First-principles data

DFT (LDA) run on AlTaO4 (C2/m), (110) surface, 10.9 Å film finished: IP = 7.3 eV
WC run on NaFeO2 (R-3m), (11-20) surface, 5.7 Å film finished: net magnetization = 0.6 μB/atom
DFT-r2SCAN run on WMoSi₄, (010)-oriented film, ~8 Å slab cut parallel to {001} of the tetragonal parent structure, with As occupying the outermost Si sites (remark: doubtful) finished: work function Φ = 4.9 eV
DFT (LDA) run on Na₄Ag₂SbAs (Amm2, No. 38) (remark: doubtful: it includes the strain energy of another functional's geometry) finished: formation energy referenced to the Cmcm phases of Na₂AgSb and Na₂AgAs = 4.543 meV/atom
DFT (LDA) run on (100)-oriented HfZrC surface (Pmn2₁, No. 31), film thickness 8.3 Å finished: surface energy per unit area = 2.8 J m⁻²
DFT-PBEsol run on (112̄0)-oriented Cd₃Hg₂S₃Se₂ surface (R3m, No. 160), film thickness 8.6 Å finished: CBM depth below vacuum = 4.6 eV
DFT (LDA) run on α-Ge finished: calculated band gap = 0.3 eV
DFT-PBEsol run on (100)-oriented Au₃In surface (Pmmn, No. 59), film thickness 7.1 Å finished: average nearest-neighbor distance = 2.907 Å, height difference between the highest and lowest nuclei in the film = 5.051 Å, shortest interatomic distance = 2.871 Å
optB88-vdW run on high-temperature tetragonal NbPO₅, neutral interstitial O (Oᵢ), 28 atoms per supercell, pure elements as reference (remark: doubtful: it includes the strain energy of another functional's geometry) finished: defect formation energy = 1.5 eV
PET-OMat-S (machine-learned potential) run on In2SeS (Pmn21) finished: lowest optical-branch frequency at the BZ center (negative for an imaginary mode) = 35.30 1/cm
DFT-PBEsol run on InAlO₃ (R32, No. 155), Pb-on-In substitution (Pb_In), site fraction 1/8 finished: substitution energy = 2.8 eV
DFT-PBEsol run on W₃NbC₃ (Cm, No. 8) finished: DOS within ~0.4 eV of EF = 0.349 states/eV per atom
DFT-PBEsol run on RuNiGaAl (P4mm) finished: a = 2.989 Å, c-axis length = 5.670 Å, mass per unit volume = 8.408 g/cm³, average nearest-neighbor distance = 2.537 Å, shortest interatomic distance = 2.526 Å
DFT-PBE run on CuPt-ordered InAlP₂ (R3m, No. 160) finished: cell volume per atom = 23 Å3/atom
optB88-vdW run on Li3P (P6/mmm) finished: conduction-band effective mass = 0.36 mₑ
revPBE run on SrPdCdGa₂ (P4/nmm, No. 129) finished: calculated band gap = 0.0 eV